First-principles data

We ran DFT (PBEsol) on an Er-on-Y substitution in monoclinic yttrium zirconium nitride (Y2Zr2N3) (C2/m) (16.7% Er doping) and found that its DOS within ~0.4 eV of EF is 0.558 states/eV per atom, its degree of spin polarisation around EF is -29.11 %, its total magnetic moment per cell is 2.471 μB and its largest local spin magnetic moment μ_spin is 2.614 μB.
We ran rev-vdW-DF2 on a Sn-on-Ti substitution (site 3 of 4) in rhombohedral HfTi4C2N3 (R3m) (1 in every 16 substituted) and found that its DOS within ~0.4 eV of EF is 0.339 states/eV per atom.
We ran MS-PBEl on a neutral Au vacancy (next to 3 Au, 4 Rh and 7 Zn) in Rh2Au3Zn4 (P-3m1) (36-atom cell) and found that its DOS within ~0.4 eV of EF is 0.276 states/eV per atom.
When SnSbAs2 (R3m) is calculated with DFT-LDA (remark: doubtful: the average over energy may be far from the value at the Fermi level itself, and can even change the other way), the DOS within ~0.4 eV of EF is 0.418 states/eV per atom.
We ran DFT (r2SCAN) on a Ta-on-Y substitution in orthorhombic yttrium nickel germanide (YNiGe) (Pnma) (1 in every 8 substituted) and found that its DOS within ~0.4 eV of EF is 0.506 states/eV per atom.
We ran DFT (PBEsol) on a Mn-on-Ag substitution in tetragonal strontium silver oxide (SrAgO2) (P4/mmm) (1 in every 8 substituted) and found that its DOS within ~0.4 eV of EF is 0.162 states/eV per atom, its degree of spin polarisation around EF is 25.57 %, its total magnetic moment per cell is 3.986 μB and its largest local spin magnetic moment μ_spin is 3.080 μB.
We ran DFT (r2SCAN) on a neutral S vacancy in hexagonal MgSc4C2S (P-6m2) (supercell size: 32 atoms) and found that its DOS within ~0.4 eV of EF is 0.556 states/eV per atom.
We ran r²SCAN+SOC on a neutral Pt vacancy (site 3 of 3) in tetragonal strontium platinum aluminum silicide (Sr2Pt4AlSi3) (P-4m2) (supercell size: 30 atoms) and found that its DOS within ~0.4 eV of EF is 0.423 states/eV per atom.
We ran DFT (r2SCAN) on neutral N in an interstitial position in tetragonal Ir-Cu-Al compound IrCu2Al3 (P4/mmm) (supercell size: 24 atoms) and found that its DOS within ~0.4 eV of EF is 0.259 states/eV per atom.
We ran r²SCAN+rVV10 on a neutral H interstitial in Au7Bi (Fm-3m) (32-atom cell) and found that its DOS within ~0.4 eV of EF is 0.297 states/eV per atom.
We ran hybrid DFT (HSE06) on CaPtZnAl2 (I4mm) and found that its DOS within ~0.4 eV of EF is 0.403 states/eV per atom.
When a neutral H interstitial in Nb3C2 (R-3c) (40-atom cell) is calculated with HISS, the DOS within ~0.4 eV of EF is 0.343 states/eV per atom.
We ran r²SCAN-L on a Pd-on-Au substitution (next to 2 In, 2 Sb and 2 Sn) in tetragonal gold indium tin antimonide (Au4InSnSb2) (I4/mmm) (1 in every 16 substituted) (remark: doubtful) and found that its DOS within ~0.4 eV of EF is 0.479 states/eV per atom.
We ran r²SCAN+rVV10 on MoVPt2Se8 (P2) (remark: doubtful) and found that its DOS within ~0.4 eV of EF is 0.304 states/eV per atom, its degree of spin polarisation around EF is -27.55 % and its largest local spin magnetic moment μ_spin is 1.533 μB.
We ran DFT (PBEsol) on orthorhombic InB2As3 (Imm2) (remark: doubtful: it relaxed to a cell whose proportions differ from the given one's by over 8%) and found that its DOS within ~0.4 eV of EF is 0.078 states/eV per atom, its isotropic shear modulus μ (Hill approximation) is 62.36 GPa, its Hill-averaged Young's modulus is 154.6 GPa, its VRH Poisson's ratio is 0.239, its vL (polycrystal) is 5.639 km/s and its isotropic aggregate VS is 3.300 km/s.
We ran SCAN on tetragonal yttrium lutetium phosphide (Y4LuP5) (I4/m) and found that its DOS within ~0.4 eV of EF is 0.085 states/eV per atom.
When an Ag-on-Mg substitution in tetragonal Mg-Ni-In compound MgNiIn5 (P4/mmm) (1 in every 4 substituted) is calculated with DFT-LDA, the DOS within ~0.4 eV of EF is 0.444 states/eV per atom.
When a neutral Al vacancy in tetragonal scandium aluminum germanide (ScAlGe) (P4/nmm) (supercell size: 24 atoms) is calculated with DFT (PBEsol), the DOS within ~0.4 eV of EF is 0.529 states/eV per atom.
When a neutral Rh-on-La antisite in tetragonal La-Rh-Ga compound LaRhGa (P4/nmm) (supercell size: 24 atoms) is calculated with hybrid DFT (HSE06), the DOS within ~0.4 eV of EF is 0.506 states/eV per atom.
When a neutral Se vacancy in tetragonal NbSiSe (P4/nmm) (supercell size: 48 atoms) is calculated with HSEsol, the DOS within ~0.4 eV of EF is 0.339 states/eV per atom.
We ran HSEsol on LaPd4Zn7Ga (P1) (middle pair) and found that its DOS within ~0.4 eV of EF is 0.363 states/eV per atom.
We ran DFT (r2SCAN) on hexagonal barium calcium nickel germanide (BaCaNi4Ge2) (P-6m2) and found that its DOS within ~0.4 eV of EF is 0.595 states/eV per atom.
When TiCu2Ag6 (Immm) is calculated with HSEsol (remark: doubtful: the run may have ended in a false, metastable or unconverged electronic or spin state), the DOS within ~0.4 eV of EF is 0.374 states/eV per atom, the degree of spin polarisation around EF is 19.44 % and the largest local spin magnetic moment μ_spin is 1.394 μB.
When Al substituting for As in BaTaRuAs2 (I-4m2) (1 in 10) is calculated with hybrid DFT (HSE06), the DOS within ~0.4 eV of EF is 0.297 states/eV per atom.
We ran HISS on a Cd-on-Au substitution in tetragonal Ca-Au-Ga compound CaAuGa6 (P4/mmm) (1 in every 4 substituted) and found that its DOS within ~0.4 eV of EF is 0.238 states/eV per atom.
We ran hybrid DFT (HSE06) on a neutral Fe-on-Pd antisite in hexagonal Fe-Pd compound FePd3 (P63/mmc) (supercell size: 24 atoms) and found that its DOS within ~0.4 eV of EF is 0.354 states/eV per atom, its degree of spin polarisation around EF is -31.06 %, its total magnetic moment per cell is 29.34 μB and its largest local spin magnetic moment μ_spin is 3.851 μB.
We ran PBEsol+U+SOC on a Ce-on-Nb substitution (12-fold site) in tetragonal niobium selenide (Nb5Se4) (I4/m) (1 in every 15 substituted) and found that its DOS within ~0.4 eV of EF is 0.669 states/eV per atom.
When Hf3Rh2NiGa3 (P31m) is calculated with optB86b-vdW, the DOS within ~0.4 eV of EF is 0.503 states/eV per atom.
We ran r²SCAN+SOC on Hf substituting for Ti (site 1 of 5) in TiAl (P3m1) (1 in 20) and found that its DOS within ~0.4 eV of EF is 0.808 states/eV per atom.
When a Cr-on-vanadium substitution in A15 V3Au (Pm-3n) (1 in every 24 substituted) is calculated with DFT (PBEsol), the DOS within ~0.4 eV of EF is 1.369 states/eV per atom, the degree of spin polarisation around EF is 1.32 % and the largest local spin magnetic moment μ_spin is 1.132 μB.
We ran DFT (PBEsol) on P substituting for N in Sc3InN2 (P63/mmc) (25% P) and found that its DOS within ~0.4 eV of EF is 0.376 states/eV per atom.
We ran DFT (PBEsol) on a neutral Zn vacancy in tetragonal Zr-Cu-Zn compound Zr2Cu2Zn (P4/mbm) (supercell size: 30 atoms) and found that its DOS within ~0.4 eV of EF is 0.972 states/eV per atom.